First-principles data

Formula & Symmetry & Functional & Remark & Formation energy from the elements [eV per atom] \\
\hline
BaSrCd$_4$Si$_4$ & Cm & PBE+D3 & doubtful: it includes the strain energy of another functional's geometry & -0.14 \\
Sc$_2$GaAl$_3$N$_6$ & Cm & PET-OMAD-S+D3(BJ) (machine-learned potential) & - & -1.43 \\
Hf$_4$WSi$_5$ & R$\bar{3}$m & rev-vdW-DF2 & doubtful: it includes the strain energy of another functional's geometry & -0.37 \\
FeNbO$_2$Se$_2$ & Cmmm & DFT (PBEsol) & not the ground state & -1.17 \\